Calculated properties

Q: What does r2SCAN+rVV10 with HSE06 band edges give for Ni<sub>Al</sub> in ordered Ga<sub>0.5</sub>Al<sub>0.5</sub>Sb (P-4m2) (an ordered alloy) (remark: spin-orbit coupling matters here, and is left out; less sure for a partly filled d or f shell; a charge may not be stable; this method missed its lab check)?
A: The charge-state transition level (-/2-) referenced to the VBM is 0.97 eV and the charge-state transition level (-/2-) under the CBM is 0.12 eV.

Task: estimate the r²SCAN result for Cu<sub>Zn</sub> in ZnSe (in its lowest form at each charge) (remark: not checked against measurements).
Answer: relaxation volume ΔV<sub>rel</sub> of the 0 charge state -4.2 Å3, (dE_f/dε_∥)_min over orientations, (001) biaxial strain, tension positive, q = 0 -29 meV/%, biaxial strain coefficient of the defect formation energy ((001) plane, tensile positive), highest value over all orientations, charge state 0 36 meV/%, rate of change of the formation energy with uniaxial-stress tensile strain along [110], q = 0, lowest value over orientations -15 meV/% and dE_f/dε for uniaxial stress ∥ [110] (ε > 0 in tension, q = 0, max. over orientations) 18 meV/%

Task: estimate the rev-vdW-DF2 result for H2O adsorbed on Si-terminated NbSi2(10-12) precovered with 13.7 O per nm² (1.53 nm² cell) (remark: the surface itself rearranges; the layer rearranges into a lower form than its reference; the layer has a lower arrangement that the search missed; may include a further rebuilding of the surface).
Answer: q<sub>Bader</sub>(ads) -0.01 e, work-function difference between the surface with and without the adsorbate -0.42 eV and highest adsorbate normal-mode frequency (harmonic approximation) 3581 1/cm

Q: What does LAK ΔSCF on r2SCAN geometries give for an In atom (neighbours O at 2.12, 2.12, 2.14 and 2.16 Å; H at 1.80 Å; nearest metal Zn at 2.98 Å; 1.8 Å from the defect) at interstitial H (charge -1; as H on metal; nearest metals In at 1.8 Å, In at 2.2 Å, Zn at 2.4 Å, Ga at 3.1 Å and Ga at 3.3 Å) in InGaZnO<sub>4</sub> in the amorphous phase (remark: not checked against measurements; a learned potential made the glass; usually not the lowest form at this charge; includes a lasting rearrangement of the glass; without the cell's charged background, about 0.2 eV higher per unit of positive charge)?
A: The In 3d BE shift vs. mean In BE of the defect-free film is 0.09 eV.

Task: estimate the TASK on r2SCAN geometries result for BN in the cubic F-43m structure with 3.12% of the N atoms replaced by S (2.7×10²¹ cm⁻³) (periodic array of neutral dopants, at the undoped r2SCAN lattice, no spin-orbit coupling) (remark: the same calculation in HSE06 missed its lab check).
Answer: optical mass m<sub>opt</sub> of the unperturbed host bands filled to the same electron concentration 0.420 m0 and unscreened plasma energy E<sub>p</sub> for an equal density of conduction electrons in the frozen band structure of the undoped crystal 2.95 eV

Q: What does RPBE give for interfacial diffusion of Be at the Rh(111)/α-Al<sub>2</sub>O<sub>3</sub>(0001) coincidence interface with Al termination (matched at 3:1 surface cells, rotated by 30°, Al2O3 strained by -2.2% and -2.2%) (remark: the same calculation in r2SCAN missed its lab check; an idealized interface; the cell's two interfaces act on each other across the thin layer)?
A: The ΔE<sub>sub</sub> of Be relative to the most stable Be state there is 1.37 eV and the energy of interstitial or interstitialcy Be above the most favourable Be configuration there is 0.00 eV.

Task: estimate the LC-ωPBE-D3(BJ)/SMD//B3LYP-D4 result for W–O bond cleavage in WO<sub>2</sub>(OH)-OWO<sub>2</sub>OH (a cluster model of WO<sub>3</sub>) by F⁻ in aqueous solution (1 further explicit water, etchant at 1 mol/L, a path on which the metal first binds the new group) (remark: this method missed its lab check; includes the metal's uptake of water; the metal may hold too few waters; with so few waters the separated reactants lie too high, so the etchant seems too reactive; forms with a further bridge, which can be much lower, were left out).
Answer: relative Gibbs energy of the pre-reactive complex (25 °C, separated reactants as zero) -57.4 kJ mol⁻¹, first transition-state free energy with respect to infinitely separated reactants (tungsten–fluorine bond formation and hydrogen transfer, 25 °C) -50.7 kJ mol⁻¹, Gibbs free energy of the intermediate (bond intact, new non-water ligand on the metal) relative to the separated reactants at 25 °C -95.0 kJ mol⁻¹ and ΔG(separated reactants → product complex) at 25 °C -56.7 kJ mol⁻¹

Task: estimate the PBE0-D3(BJ)/SMD//B3LYP-D4 result for the reaction of the TiO<sub>2</sub> model cluster Ti(OH)<sub>3</sub>-OTi(OH)<sub>3</sub> with two molecules of HF in water that breaks the Ti–O bond (3 further explicit waters, etchant at 1 mol/L, its parts already together, a path on which the metal first binds the new group) (remark: this method missed its lab check; includes the metal's uptake of water; the metal may hold too few waters; forms with a further bridge, which can be much lower, were left out).
Answer: relative Gibbs energy of the pre-reactive complex (25 °C, separated reactants as zero) -0.2 kJ mol⁻¹, ΔG‡(TS1) vs. separated reactants (Ti–F formation, 25 °C) 9.7 kJ mol⁻¹, free-energy difference at 25 °C (first intermediate, with the bond intact and a non-water entering group attached to the metal, minus separated reactants) -27.8 kJ mol⁻¹, Gibbs energy of the Ti–F bond-forming transition state (TS2) at 25 °C measured from the reactants at infinite separation -5.9 kJ mol⁻¹, free energy of intermediate 2, with the bond unbroken and a new non-aqua ligand on the metal centre, relative to the isolated reactants at 25 °C -59.6 kJ mol⁻¹ and free energy of the third transition state (Ti-O bond breaking) with respect to the isolated reactants at 25 °C -12.9 kJ mol⁻¹

Task: estimate the result of a mean-field microkinetic model on r2SCAN+rVV10//rev-vdW-DF2 (worse than guessing on published processes) for thermal ALD of Ni on Ni(111) from Ni(tmeda)Cl2, then AlH3(N(CH3)3) (doses: 10 Pa for 2 s then 100 Pa for 10 s, with 5 s purges, tmeda: tetramethylethylenediamine) (remark: this model missed its lab check; the model has no sink for the precursor's carbon, so any that stays limits growth; the precursor may be bound too weakly, as this method favours another spin; the cycles deposit an excess of the co-reactant's metal, with solid AlN favoured; the co-reactant alone keeps depositing its own metal).
Answer: net growth per cycle (GPC) of Ni at 100 °C 0.00 atoms/nm²

Task: estimate the RPBE//r2SCAN+rVV10 result for the removal of one surface atom as SiCl(g) on initially bare Si0.5Ge0.5(100), with buckled dimers (p(2×2)), after adsorbing 3.3 Cl per nm² (1.23 nm² cell) (remark: not checked against measurements; an upper bound; one random arrangement of the alloy).
Answer: removal energy at the easiest site found, with any ligands taken from the surface 3.88 eV

Q: What does PBEsol on r2SCAN geometries give for interstitial Co in amorphous TeO<sub>2</sub> (charge +2, Fermi level at mid-gap, mean over cells' lowest sites) (remark: not checked against measurements; a learned potential made the glass)?
A: The heat of solution relative to bulk Co is 0.51 eV and the solution energy relative to a free Co atom is -5.31 eV.

Task: estimate the HSE06 on r2SCAN+rVV10 geometries result for vacancy-compensated Ge-doped zinc-blende ZnO (Ge on 4.17% and vacancies on 4.17% of cation sites) (stress-free, one quasi-random Zn44Ge2O48 cell) (remark: not checked against measurements).
Answer: valence-band maximum relative to that of the wurtzite phase, aligned at the anions 0.10 eV and conduction-band offset relative to the wurtzite phase, aligned at the anions -0.13 eV

Q: What does optB88-vdW//rev-vdW-DF2 give for NH<sub>3</sub> on Ir(211) with 1.6 hfac nm⁻² preadsorbed (1.82 nm² cell, hfac: hexafluoroacetylacetonate) (remark: the same calculation in rev-vdW-DF2 missed its lab check on clean surfaces; the clean surface's cell may differ in width)?
A: The change in adsorption energy relative to the clean surface (positive = weaker binding) is -0.39 eV.

Q: What does transition-state theory with Eckart tunneling on r2SCAN-D4//ωB97X-D3(BJ) give for Hf(OH)I<sub>3</sub> + H<sub>2</sub>O → Hf(OH)<sub>2</sub>I<sub>2</sub> + HI (gas-phase protonolysis) (remark: the same calculation in ωB97M-V missed its lab check on rates)?
A: The log10 k at 100 °C (high-pressure limit, k in cm³ molecule⁻¹ s⁻¹) is -15.1, the log10 k at 200 °C (high-pressure limit, k in cm³ molecule⁻¹ s⁻¹) is -14.6, the log10 k at 300 °C (high-pressure limit, k in cm³ molecule⁻¹ s⁻¹) is -14.3 and the log10 k at 400 °C (high-pressure limit, k in cm³ molecule⁻¹ s⁻¹) is -14.0.

Task: estimate the GGA-PBEsol result for F diffusion along the Σ19 (116)[1-10] symmetric tilt grain boundary in bcc W (remark: the same calculation in r2SCAN missed its lab check).
Answer: E<sub>a</sub> along [1-10], with any defect formation energy included 0.83 eV, E<sub>a</sub> along [33-1], with any defect formation energy included 3.21 eV, activation energy in the easiest direction minus the bulk value -0.21 eV and effective boundary activation energy with segregation, Q<sub>gb</sub> + E<sub>seg</sub>, minus the bulk activation energy (lowest-Q direction) -3.95 eV

Q: What does HSE06 give for Va<sub>O</sub>–La<sub>Al</sub> in sapphire (Al<sub>2</sub>O<sub>3</sub>) (charge -1, spin 1/2, about C1 symmetry, nucleus: O with 4 Al at 1.85 to 1.97 Å, 3.62 Å from the atom with the most spin)?
A: The ¹⁷O principal hyperfine coupling constant (smallest in magnitude) is -43.8 MHz, the ¹⁷O A-tensor eigenvalue of intermediate magnitude is -43.9 MHz, the ¹⁷O A-tensor eigenvalue of largest magnitude is -55.1 MHz and the A<sub>iso</sub>^core(¹⁷O) is 2.04 MHz.

Task: estimate the LAK on r2SCAN geometries result for an O atom (bonded to 3 Ga; 3.12 Å from the defect) at an O vacancy (charge 0; the missing O was bonded to 3 Ga and 1 Zn; nearest metals Ga at 1.4 Å, Ga at 1.8 Å, Zn at 2.6 Å, Ga at 2.8 Å and Ga at 3.5 Å) in amorphous GaZnO_x (Ga/Zn = 5/1) (remark: such values missed their lab check; a learned potential made the glass; includes a lasting rearrangement of the glass).
Answer: ¹⁷O quadrupole coupling constant (C_Q) 4.63 MHz

Q: What does HSE06 give for Ta<sub>Hf</sub>–C<sub>O</sub> in ordered Hf<sub>0.5</sub>Zr<sub>0.5</sub>O<sub>2</sub> (Pc) (polar orthorhombic phase, Hf and Zr in alternate (001) planes, charge 0, spin 1/2, on the O site with 2 Hf and 1 Zr at a mean 2.11 Å, about C1 symmetry) (remark: this charge is never the stable one)?
A: The combined contribution of all carbon atoms to the net spin magnetisation is 0.68 electrons, the combined contribution of all hafnium atoms to the net spin magnetisation is 0.01 electrons, the combined contribution of all oxygen atoms to the net spin magnetisation is 0.23 electrons, the combined contribution of all tantalum atoms to the net spin magnetisation is 0.07 electrons and the combined contribution of all zirconium atoms to the net spin magnetisation is 0.01 electrons.

Q: What does r2SCAN+rVV10 give for a surface Cl atom (bonded to Si, and to Al of the adsorbate; level with the adsorbate-free surface's top heavy atom) beside reacted AlMe2Cl (split into CH3AlCl2 (with Cl from the slab, on Cl) and CH3 (on Si)) on α-cristobalite SiO<sub>2</sub>(101) surface with 4.9 Cl atoms per nm² (coverage 0.61 per nm²) (remark: other products may be lower)?
A: The r(Cl-Si) is 2.07 angstrom and the Cl(surface)-Al(adsorbate) bond distance is 2.56 angstrom.

Task: estimate the optB86b-vdW on r2SCAN geometries result for La migration by the vacancy mechanism in Nb4N3 (I4/mmm) (on Nb's site, paired with a vacancy of Nb) (remark: not checked against measurements; activation energies built on it missed their lab check).
Answer: E<sub>m</sub> in the (001) plane 3.26 eV, upper bound on the migration barrier for three-dimensional diffusion 4.54 eV and highest transition-state energy among the impurity hops, referenced to the ground-state impurity–vacancy complex 3.08 eV

Task: estimate the CCSD(T)//ωB97X-D3(BJ) result for gaseous BMe2(Me-amd) (name: (N,N'-dimethylacetamidinato)dimethylborane) (remark: not checked against measurements; the ion is at best metastable; a dipole-bound anion wouldn't show in this basis).
Answer: adiabatic electron affinity EA_ad -0.64 eV

Task: estimate the PBEsol ΔSCF on r2SCAN+rVV10 geometries result for an O atom (in ClMoO2; bonded to Mo) of reacted MoO2Cl2 (split into ClMoO2 (on O and Zn) and Cl (on Zn)) on ZnO(10-10) (wurtzite, clean surface) (coverage 0.75 per nm²) (remark: its lab check passed, but had no case like this; other products may be lower).
Answer: O 1s binding energy (referenced to the vacuum level of the adsorbate-free surface, calibrated to one measured line) 535.88 eV and O 1s binding energy shift relative to the substrate peak 0.27 eV

Q: What does binary-encounter-Bethe (BEB) theory on G0W0 levels//ωB97X-D3(BJ) give for gaseous 1,4-C6H4(NH2)2 (name: 1,4-diaminobenzene) (remark: not checked against measurements)?
A: The total electron-impact ionization cross section at 8 eV is 0.200 Å², the total electron-impact ionization cross section at 10 eV is 0.870 Å², the total electron-impact ionization cross section at 12 eV is 1.90 Å², the total electron-impact ionization cross section at 15 eV is 3.99 Å², the total electron-impact ionization cross section at 20 eV is 7.99 Å² and the total electron-impact ionization cross section at 30 eV is 13.9 Å².

Task: estimate the LDA on rescaled PBEsol geometries result for the step running along the [1-12] direction on the (110) facet of Rh (Fm-3m) (unreconstructed, one layer high, from the vicinal (13 11 -1) surface with terraces 13.1 Å wide) (remark: the same calculation in r2SCAN+rVV10 missed its lab check; not converged with the slab's thickness or the k-mesh).
Answer: ledge formation energy per edge repeat unit 299 meV and step line energy 65.1 meV/Å